{"compound": "Cd2Hg5Te7", "space_group": "R3m", "method": "MACE-MPA-0 (machine-learned potential)", "E_form [eV per atom]": -0.28}
{"compound": "CdB2SiO6", "space_group": "R-3", "method": "GAM", "electron effective mass m* [m_0]": 0.56}
{"compound": "Hf2Ti2CN3", "space_group": "Pmm2", "method": "PET-OMat-S (machine-learned potential)", "wavenumber of the lowest-lying optical phonon at the Brillouin zone centre (negative if imaginary) [cm^-1]": 117.7}
{"compound": "CaLaNiCu", "space_group": "Amm2", "method": "SevenNet-0 (machine-learned potential)", "mean atomic volume [Å3/atom]": 23.2}
{"compound": "GaAl3N2Sb2", "space_group": "P3m1", "method": "PBEsol", "wavenumber of the lowest-lying optical phonon at the Brillouin zone centre (negative if imaginary) [cm^-1]": -34.54}
{"compound": "Zr2VGa3", "space_group": "R-3m", "method": "PET-OMat-S (machine-learned potential)", "wavenumber of the lowest-lying optical phonon at the Brillouin zone centre (negative if imaginary) [cm^-1]": 72.07}
{"compound": "TlScF6", "space_group": "R-3", "method": "PBEsol", "calculated energy band gap [eV]": 4.14}
{"compound": "Zr2CSi", "space_group": "Pmn21", "method": "PET-OMat-S (machine-learned potential)", "remark": "doubtful: it relaxed to a cell whose proportions differ from the given one's by over 8%; without LO-TO splitting", "highest Γ-point phonon frequency [cm^-1]": 540}
{"compound": "CsRb3S2", "space_group": "P-4m2", "method": "SevenNet-l3i5+D3(BJ) (machine-learned potential)", "wavenumber of the lowest-lying optical phonon at the Brillouin zone centre (negative if imaginary) [cm^-1]": 34.30}
{"compound": "Ti2RuPtGa2", "space_group": "P-6m2", "method": "r2SCAN+SOC", "average DOS within approximately ±0.2 eV of the Fermi level [states/eV per atom]": 0.550}
{"compound": "BaSr2La4O9", "space_group": "R3", "method": "r²SCAN", "orientationally averaged effective hole mass (harmonic average) [m_0]": 1.923, "highest phonon frequency at q = 0 for the cell used in the calculation [cm^-1]": 606.8, "ΔE_mix vs. R3 Ba3La4O9 and R3 Sr3La4O9 [meV per atom]": -1.894}
{"compound": "Hg2Mn3S2Te3", "space_group": "R3m", "system": "on the lattice of Hg2Zn3S2Te3", "method": "PBEsol+DMFT", "largest long-lived d-shell local moment in the paramagnetic state [μ_B]": 4.505, "max. instantaneous d moment [μ_B]": 4.548}